DFT results

crystal, symmetry, system, functional, remark, result
Cd1 Mg2 Te4 Zn1, P-4m2, +2% biaxial strain in the (110) plane, DFT (PBEsol), -, lowest optical phonon frequency at Γ (imaginary shown as negative) 33.68 cm-1; average high-frequency dielectric constant 7.208; long-wavelength index of refraction (isotropic average) 2.685
Cu2CaSiS4, I-42m, -, AK13, -, electron effective mass 1.23 mₑ
ordered InAs₀.₈Sb₀.₂, R3m, -, DFT-LDA, -, cell volume per atom 28.7 Å^3/atom
Ge3 Pd1 Sr1, I4mm, at 5 GPa, HSE06 hybrid DFT, doubtful, density of electronic states g(E) within roughly 0.2 eV on either side of the Fermi level 0.295 states/eV per atom
Mg1 Pb1 S4 Sn1 Zn1, P2/m, -, r2SCAN meta-GGA, -, formation energy from the elements -0.80 eV per atom
TeO3, R-3c, +1% uniaxial strain along [0001], DFT (PBEsol), -, lowest optical phonon frequency at Γ (imaginary shown as negative) 197.4 cm-1; average high-frequency dielectric constant 5.390; long-wavelength index of refraction (isotropic average) 2.322
Mo1 Pd1 Zr2, P4/mmm, on the lattice of Ti2MoPd, revTPSS, -, density of electronic states g(E) within roughly 0.2 eV on either side of the Fermi level 0.525 states/eV per atom; average Fermi velocity 3.565 10⁵ m/s
C2 Ge1 Ta4 Zn1, P-6m2, on the lattice of V4ZnGeC2, r2SCAN meta-GGA, -, calculated energy band gap 0.00 eV
Hf2CrN, Immm, on the lattice of Hf2TiN, HSE06 hybrid DFT, -, density of electronic states g(E) within roughly 0.2 eV on either side of the Fermi level 0.446 states/eV per atom; spin polarisation in the vicinity of the Fermi level 27.77 %; maximum local spin moment 2.701 μ_B
Cd6 Mg1 O7, Imm2, -, MACE-MPA-0 (machine-learned potential), -, Debye temperature from elastic constants 249.5 K
Ge5 S1 Se1 Te3, Cm, -, PBE0, -, cell volume per atom 25.7 Å^3/atom
Ag1 Al2 V1, P4/mmm, -, r2SCAN meta-GGA, -, cell volume per atom 15.1 Å^3/atom
Ru1 Ta2 W2, C2/m, -, DFT-LDA, -, formation energy from the elements -0.06 eV per atom
ordered Zr₀.₅Ti₀.₅Te₂, P2/m, -, HSE06+D3(BJ), -, cell volume per atom 26.1 Å^3/atom
C1 La1 Ni2 P1, Cmcm, -, MACE-MPA-0 (machine-learned potential), -, formation energy from the elements -0.44 eV per atom
Ni1 Si1 Zr1, P-62m, -, DFT (PBEsol), -, cell volume per atom 14.6 Å^3/atom